* Th2PuN5 (C2/c): r²SCAN shifted to the HSE06 gap zero-frequency electronic refractive index 3.19, high-frequency relative permittivity 10.2, index of refraction at 589 nm 3.69, birefringence in the long-wavelength limit 0.148, refractive-index anisotropy at 589 nm 0.398, threshold energy for direct absorption of 1 per micrometer 1.57 eV
* CrNbSe5 (P21/m): r²SCAN+rVV10 average Cr Bader charge 1.24 e, average Nb Bader charge 1.66 e, average Se Bader charge -0.58 e
* GeSe$_2$F$_5$ (#12): r²SCAN+rVV10 K$_0$ 33 GPa
* RbCo(SO$_4$)$_2$ (#2): r²SCAN+U effective electron mass at 8° to the [110] direction 31 m_e